{"compound": "unsaturated Ge bond with Ge_2Si back-bonds near the SiO₂/Si₀.₂₅Ge₀.₇₅(001) interface, Si₀.₂₅Ge₀.₇₅ being strain-free", "system": "at a depth of 0.5 Å in the Si₀.₂₅Ge₀.₇₅ from interface 2", "method": "HSE06", "remark": "one site in one model", "net spin moment (charge state -1) [μB]": 0.00, "length of the Ge atom's shortest bond, to Si (charge state -1) [Å]": 2.399, "intrinsic atomic orbital (IAO) charge of the Ge atom (charge state -1) [e]": -0.26}
{"compound": "V_O near the orthorhombic Hf₀.₅Zr₀.₅O₂(100)/amorphous SiO₂ interface", "system": "within a-SiO₂, 2.1 Å beyond interface 2, first shell of 2 Si", "method": "HSE06", "remark": "one site in one model", "net spin moment (charge state 0) [μB]": 0.00, "shortest distance across the vacancy, Si-Si (charge state 0) [Å]": 2.41}
{"compound": "Si dangling bond backed by two Si and one Ge near the interface of the HfO₂/SiO₂ stack on Si₀.₅Ge₀.₅(001) strained to Si", "system": "0.6 Å into the Si₀.₅Ge₀.₅ from interface 1, its upper (001) face against SiO₂", "method": "HSE06", "remark": "one site in one model", "net spin moment (charge state +1) [μB]": 0.00, "length of the Si atom's shortest bond, to Ge (charge state +1) [Å]": 2.336, "intrinsic atomic orbital (IAO) charge of the Si atom (charge state +1) [e]": 0.12}
{"compound": "Al replacing Ga, with added F, close to the interface of the a-SiO₂/a-InGaZnO₄ heterostructure, model no. 2", "system": "depth in a-InGaZnO₄ = 2.3 Å, relative to interface 1", "method": "HSE06", "remark": "one site in one model; its depth differs with its charge", "net spin moment (charge state +2) [μB]": 1, "largest Hirshfeld spin of one atom, on O (charge state +2) [μB]": 0.57}
{"compound": "O vacancy with added N near the interface of monoclinic HfO2(001) on amorphous SiO2", "system": "0.2 Å from interface 1 in m-HfO₂", "method": "HSE06", "remark": "one site in one model", "net spin moment (charge state +3) [μB]": 0.00, "length of the N atom's shortest bond, to O (charge state +3) [Å]": 1.194, "intrinsic atomic orbital (IAO) charge of the N atom (charge state +3) [e]": -0.16}
{"compound": "a Si dangling bond (backed by three N) with added O near the interface of SiO2 on Si3N4", "system": "2.0 Å into the amorphous Si3N4 from interface 1", "method": "HSE06", "remark": "one site in one model; the defect moves or rebonds away from this site", "net spin moment (charge state 0) [μB]": 1, "length of the O atom's shortest bond, to H (charge state 0) [Å]": 0.975, "intrinsic atomic orbital (IAO) charge of the O atom (charge state 0) [e]": -0.85, "largest Hirshfeld spin of one atom, on N (charge state 0) [μB]": 0.69}
{"compound": "interstitial H near the interface of SiO2 on the polar faces of 4H-SiC (model 3)", "system": "5.0 Å into the 4H-SiC from interface 1, the Si face, (0001), of 4H-SiC against SiO2, bonded to 1 C + 1 Si at charge +1, bonded to 4 Si at charge -1", "method": "HSE06", "remark": "one site in one model; its depth differs with its charge", "net spin moment (charge state -1) [μB]": 0.00, "length of the H atom's shortest bond, to Si (charge state -1) [Å]": 1.793, "intrinsic atomic orbital (IAO) charge of the H atom (charge state -1) [e]": -0.31}
{"compound": "Ti_ad on free-standing ML 2H-WSe₂", "method": "HSE06", "remark": "the same atoms are lower as another defect; such sites, shapes and spins missed their lab check", "net spin moment (charge +2) [μB]": 2, "distance from the Ti atom to its nearest neighbour, Se (charge +2) [Å]": 2.54, "height of the Ti atom above the sheet's outer atomic plane (charge +2) [Å]": 1.59, "Bader charge of the Ti atom (charge +2) [e]": 1.35, "net spin moment (charge +1) [μB]": 3, "distance from the Ti atom to its nearest neighbour, Se (charge +1) [Å]": 2.62}
{"compound": "fluorine atom replacing selenium in a free-standing 1T-ZrSe₂ monolayer", "method": "HSE06", "remark": "such sites, shapes and spins missed their lab check", "net spin moment (charge +1) [μB]": 0.0, "distance from the F atom to its nearest neighbour, Zr (charge +1) [Å]": 2.35, "Bader charge of the F atom (charge +1) [e]": -0.85}
{"compound": "V_O + 2 H near the a-HfO₂/a-In₃GaZn₂O₈ interface", "system": "depth in a-In₃GaZn₂O₈ = 6.4 Å, relative to interface 1", "method": "HSE06", "remark": "one site in one model; the passivant doesn't stay bonded at the defect", "net spin moment (charge state +4) [μB]": 0.00}
{"compound": "Y on W's site in free-standing monolayer 2H-WS2", "method": "HSE06", "remark": "such sites, shapes and spins missed their lab check", "net spin moment (charge +1) [μB]": 2, "distance from the Y atom to its nearest neighbour, S (charge +1) [Å]": 2.61, "Bader charge of the Y atom (charge +1) [e]": 1.80, "net spin moment (charge 0) [μB]": 1, "distance from the Y atom to its nearest neighbour, S (charge 0) [Å]": 2.61, "Bader charge of the Y atom (charge 0) [e]": 1.78}
{"compound": "H_ad on free-standing ML 2H-WTe₂", "method": "HSE06", "remark": "the same atoms are lower as another defect; such sites, shapes and spins missed their lab check", "net spin moment (charge +1) [μB]": 0.0, "distance from the H atom to its nearest neighbour, W (charge +1) [Å]": 1.74, "height of the H atom above the sheet's outer atomic plane (charge +1) [Å]": 0.01, "Bader charge of the H atom (charge +1) [e]": -0.23, "net spin moment (charge 0) [μB]": 1, "distance from the H atom to its nearest neighbour, W (charge 0) [Å]": 1.69}